DFT results

compound & space group & system & functional & remark & calculated band gap [eV] \\
\hline
Sc5Ge3 & P63/mcm & - & HISS & - & 0.00 \\
Zn$_{2}$Mg$_{2}$SSe$_{2}$Te & Amm2, no. 38 & - & DFT (LDA) & - & 0.78 \\
XeF2 & I4/mmm & at 8 GPa & HSE06+D3 & - & 3.73 \\
C14H6Mn2O6 & P-1 & - & r2SCAN+D3(BJ) & - & 2.73 \\
Tl2AuI3Br2 & P-1 & - & DFT-r2SCAN & - & 0.48 \\
Al$_{2}$Ga$_{2}$Y$_{3}$N$_{7}$ & R3m, no. 160 & on the lattice of Sc3Ga2Al2N7 & DFT-HSE06 & - & 1.09 \\
Ag$_{3}$Au$_{4}$Pd & I4/mmm, no. 139 & +1.2% biaxial strain in the (001) plane & DFT-r2SCAN & - & 0.00 \\
MgSnPbTe$_{3}$ & C2/m, no. 12 & C2 order with 57% unlike pairs & DFT-HSE06 & doubtful: a label or description may not fit the structure that was computed & 0.79 \\
C$_{10}$H$_{8}$N$_{2}$ & P2$_{1}$/c, no. 14 & - & r2SCANh & - & 4.12 \\
MnUBa$_{2}$S$_{6}$ & Fm$\bar{3}$m, no. 225 & - & DFT-HSE06 & - & 1.28 \\
Zn2Ga3AlO8 & R-3m & +3.6% shear strain between [1-100] and [0001] & DFT-PBEsol & - & 2.77 \\
SnMg$_{2}$SiN$_{4}$ & I$\bar{4}$2m, no. 121 & at 3 GPa & DFT-HSE06 & - & 2.87 \\
C$_{14}$H$_{16}$Cu$_{2}$N$_{8}$S$_{4}$ & P$\bar{1}$, no. 2 & at 1.5 GPa & MN15 & - & 3.40 \\
NiPd$_{2}$ZrSi$_{4}$ & Pm, no. 6 & +2.25% biaxial strain in the (100) plane, other dimensions held & DFT-PBEsol & - & 0.00 \\
MgLi2SiTe4 & I-42m & - & DFT-HSE06 & - & 2.29 \\
Cr$_{3}$MoNbC$_{2}$ & Cm, no. 8 & +2% uniaxial strain along [001] & r2SCAN+rVV10 & - & 0.00 \\